loss of one O atom from adsorbed CO₂ to the Ir(211) surface, leaving CO* and O*, at an oxygen precoverage of 9.1 atoms per nm², 1.09 nm² surface supercell
functional: optB88-vdW//rev-vdW-DF2
remark: the same calculation in rev-vdW-DF2 missed its lab check on clean surfaces' barriers; the layer has a lower arrangement that the search missed; the layer rearranges into a higher form than its reference, and a lower one may exist; the search may have missed a lower arrangement of the layer
energy barrier for the surface reaction from the adsorbed initial state: 1.30 eV
apparent activation energy relative to the gas-phase reactant: 1.00 eV